First-principles data

[DFT (PBEsol)] CuAu-type BiNa: lattice constant a = 3.386 Å, lattice constant c = 4.844 Å, density = 6.935 g/cm³, mean distance to the nearest neighbour = 3.386 Å, shortest distance between two atoms = 3.386 Å; vs expt.: a = 4.9 Å (L1_0, face-centred tetragonal cell), density = 6.65 g/cm³ (X-ray)
[DFT (PBEsol)] alpha-tellurium dioxide: lattice constant a = 4.821 Å, lattice constant c = 7.447 Å, density = 6.125 g/cm³, mean distance to the nearest neighbour = 1.918 Å, shortest distance between two atoms = 1.918 Å; vs expt.: a = 4.81, c = 7.613 Å (paratellurite, tetragonal), density = 6 g/cm³ (α (paratellurite), single crystal)
[DFT (PBEsol)] trigonal Si₆Ge₅Sn [P3m1, trigonal], substitutional manganese on the silicon site (Mn_Si) (site 4 of 6), 1 of 18 replaced: lattice constant a = 3.933 Å, lattice constant c = 19.76 Å, mean distance from the doped site to its 4 nearest neighbours = 2.485 Å, change in volume per atom = -0.689 %
[PBE+D3(BJ)] Bi2Sb2Se3Te3 [Cm]: lattice constant a = 7.286 Å, lattice constant b = 4.206 Å, lattice constant c = 19.58 Å, density = 7.147 g/cm³, mean distance to the nearest neighbour = 2.977 Å, mean distance from Bi to its 6 nearest neighbours = 3.009 Å
[DFT (PBE)] monoclinic Al₅In₂P₇ [Cm, monoclinic]: lattice constant a = 6.894 Å, lattice constant b = 3.980 Å, lattice constant c = 22.91 Å
[DFT (PBEsol)] orthorhombic NbTiSi₄ [Amm2, orthorhombic]: lattice constant a = 3.577 Å, lattice constant b = 3.524 Å, lattice constant c = 13.58 Å, density = 4.912 g/cm³, mean distance to the nearest neighbour = 2.502 Å, shortest distance between two atoms = 2.409 Å
[r2SCAN meta-GGA] cubic ordered GaSb₀.₇₅P₀.₂₅ [P4̄3m, cubic], substitutional cadmium on the gallium site (Cd_Ga), 1 of 16 replaced: lattice constant a = 5.982 Å, mean distance from the doped site to its 4 nearest neighbours = 2.707 Å, change in volume per atom = 1.002 %
[DFT (PBEsol)] WN [P63mc]: lattice constant a = 2.887 Å, lattice constant c = 6.399 Å